Calculated properties

- Cr2Nb2C3Si in P3m1: r2SCAN meta-GGA ΔE_f -0.3 eV/atom
- hexagonal PdScY in P-62m: HSE06 hybrid DFT (remark: doubtful: it includes the strain energy of another functional's geometry) ΔE_f -0.7 eV/atom
- monoclinic Co4Mn2Pd3 in C2/m: SevenNet-l3i5 (machine-learned potential) ΔE_f 0.0 eV/atom
- monoclinic HfSe4Te in P2/m: DFT-LDA (remark: doubtful: it includes the strain energy of another functional's geometry) ΔE_f -0.6 eV/atom
- monoclinic AcLaSeTe3Tl2 in Pm: HSE06 hybrid DFT ΔE_f -1.4 eV/atom
- tetragonal Al2Au2Dy in P4/nmm: r2SCAN meta-GGA ΔE_f -0.8 eV/atom
- LiMgWPd9 in I4/mmm: HSE06 hybrid DFT ΔE_f -0.4 eV/atom
- rhombohedral ILi2O6Y in R-3: r2SCAN meta-GGA ΔE_f -1.9 eV/atom
- hexagonal La3RhSn2Zn3 in P-62m: MS-PBEl (remark: doubtful: it includes the strain energy of another functional's geometry) ΔE_f -0.7 eV/atom
- In3Au in Fm-3m: OFR2 ΔE_f 0.0 eV/atom
- tetragonal Co2Fe2Pd in I4/mmm: DFT (PBEsol) ΔE_f 0.0 eV/atom
- monoclinic K2Na2O4Pb in C2/m: HSE06 hybrid DFT ΔE_f -1.2 eV/atom